With r2SCAN meta-GGA, we obtain for La4PdO7 [C2/m] (-3% uniaxial strain along [100]) a hole mass (harmonic mean over directions) of 2.053 m_e, an energy relative to the unstrained cell of 7.561 meV/atom and a uniaxial stress, positive in tension of -5.164 GPa.
With r2SCAN meta-GGA, we obtain for monoclinic Ba2O4Si [P2_1/m] ((100)-plane biaxial strain: -3.6%) a calculated smallest direct gap of 5.331 eV.
Calculations on orthorhombic AgGe2P3 [Imm2] with r2SCAN meta-GGA yield a density of 4.582 g/cm³, a mean distance to the nearest neighbour of 2.335 Å, a lattice constant a of 3.824 Å, a lattice constant b of 11.61 Å, a lattice constant c of 5.652 Å and a mean distance from the Ag site to its 4 nearest neighbours of 2.465 Å.
With TASK, we obtain for rhombohedral CaSbTe3 [R-3] (remark: doubtful) a hole mass (harmonic mean over directions) of 0.414 m_e.
With r2SCAN meta-GGA, we obtain for monoclinic Fe3Pd4 [C2/m] a longitudinal speed of sound in a polycrystal of 4.912 km/s, a transverse speed of sound in a polycrystal of 2.254 km/s and an elastic Debye temperature of 314.2 K.
With HSE06+D3(BJ), we obtain for triclinic C14H14N4O6 [P-1] a calculated smallest direct gap of 3.532 eV.
With GGA-PBEsol, we obtain for tetragonal Nb3Pd2 [I4/mmm] a density of states within about 0.2 eV of the Fermi level of 0.743 states/eV per atom.
Calculations on MgPd5Hg2 [I4/mmm] with PET-MAD-S 1.6 (machine-learned potential) yield a volume of 16.5 Å³ per atom.
With r²SCAN-L, we obtain for HfTi2SnS8 [P3m1] (remark: doubtful: it includes the strain energy of another functional's geometry) a formation energy of -1.29 eV per atom.
With r²SCAN+rVV10+SOC, we obtain for Ti6NbAl5 [Cmmm] a density of states within about 0.4 eV of the Fermi level of 0.773 states/eV per atom.
Calculations on orthorhombic ordered V2Al0.5Ga0.5 [Cmmm] with GGA-PBEsol (remark: doubtful: two programs disagree under PBEsol) yield an extinction coefficient at 589 nm of 3.129.
Calculations on trigonal Ag3Pt6Ru [P3m1] with TM (remark: doubtful: it includes the strain energy of another functional's geometry) yield a formation energy of 0.04 eV per atom.